DFT results

When an O atom (bonded to 2 Ga and 1 Zn at 1.83 to 1.94 Å) (the lower in coupling of 2 such) in amorphous Ga-Zn-O with Ga:Zn = 2:1 (undefected host, quenched structure no. 4) is calculated with r²SCAN (remark: such values missed their lab check; a learned potential made the glass), the quadrupole coupling C_Q of ¹⁷O is 4.91 MHz and the field-gradient asymmetry η is 0.73.
When the band of the symmetric C-H stretch of CH2 bonded to two C (mixed with the C-H stretch of CH bonded to two C and Ir; the higher in wavenumber of 2 such; 2 modes per cell) at the reacting site after the step O-H* + Ir(EtCp)(cod) → O-Ir(cod)* + EtCpH (cod = 1,5-cyclooctadiene) on alpha-cristobalite SiO2 (101) surface carrying 4.9 × 10¹⁴ single silanols/cm² (1.6 nm² supercell) is calculated with PBEsol (remark: such values missed their lab check in r2SCAN+rVV10; another conformer than in r2SCAN+rVV10; the product may have lower forms), the harmonic wavenumber (intensity-weighted mean) is 2960 cm-1.
We ran harmonic transition-state theory on RPBE//rev-vdW-DF2 on the reaction Al(CH3CH(CH2)CH3)3* + ZrCp2Cl2* → Al(CH3CH(CH2)CH3)3Cl* + ZrCp2Cl* on Al-terminated D023-ZrAl3(110) (remark: a reactant or product has no intact minimum) and found that its log10 of the backward rate constant in s⁻¹ (300 °C, per site at unit coverages) is -7.8.
When the first transition state of the Si-N bond-breaking wet-etch reaction of Si(OH)3-NH2 (SiN_x cluster model) with aqueous OH⁻ (6 further explicit waters, etchant at 1 mol/L, associative path; at this point: Si-O forms and 2 H transfers) is calculated with ωB97M-V/SMD//B3LYP-D4, the Si-N Wiberg bond order (bond to the leaving group) is 0.45, the intrinsic atomic orbital charge on the central Si is 1.82 e, the intrinsic atomic orbital charge on the leaving N is -0.76 e and the Si-O Wiberg bond order (forming bond) is 0.25.
We ran r²SCAN on HSE06 geometries on Zn on Ti's site in tetragonal SrTiO3 (space group I4/mcm) (charge -1, spin 1/2, about C1 symmetry, nucleus: Sr with 12 O at 2.51 to 2.97 Å, 2.51 Å from the atom with the most spin) (remark: this charge is never the stable one; some of the distortion may be the host's own) and found that its quadrupole coupling eQVzz/h of ⁸⁷Sr is -23.6 MHz and its net spin on the atom (in its Voronoi cell) is -0.003 electrons.
We ran HSE06 on Ga replacing Hf near the interface of an amorphous HfO2 layer on amorphous In3GaZn2O8 (d = 1.9 Å from interface 1 into a-HfO2, local coordination 8 × O) (remark: one site in one model; includes a wider rearrangement of the stack; involves a charge at which the stack's own anions bond to each other; not converged with the cell's size; this method missed its lab check) and found that its effective correlation energy U (charge 0) is -1.05 eV.
When one H2 molecule in vitreous GeO2 (at one cell's bottleneck, in a ring of 8 Ge and 8 O atoms, centred 2.21 Å from the nearest atom of the undisturbed glass, closest contact H to O 2.07 Å) is calculated with transition-state theory on r²SCAN+rVV10 (remark: not checked against measurements; a learned potential made the glass; uncertain by an order of magnitude or more; a real film may be far more permeable), the log10 of the permeability in mol/(m s Pa) (that cell's, dilute gas, 25 °C) is -18.2, the log10 of the permeability in mol/(m s Pa) (that cell's, dilute gas, 200 °C) is -16.4 and the log10 of the permeability in mol/(m s Pa) (that cell's, dilute gas, 400 °C) is -15.4.
When an O atom (bonded to 1 In and 2 Ga; 3.88 Å from the defect) at an O vacancy (charge +2; the missing O was bonded to 1 In and 2 Ga; nearest metals Ga at 1.8 Å, In at 2.1 Å, Ga at 2.6 Å, Ga at 3.2 Å and In at 3.3 Å) in amorphous In-Ga oxide (In:Ga = 1:2) is calculated with r²SCAN (remark: not checked against measurements; a learned potential made the glass; includes a lasting rearrangement of the glass; without the cell's charged background, about 0.2 eV higher per unit of positive charge; with the core hole its sign may differ), the initial-state O 1s binding-energy shift (relative to its element's mean in the defect-free film) is 0.50 eV and the initial-state O 1s binding-energy shift (relative to the same atom without the defect) is -0.07 eV.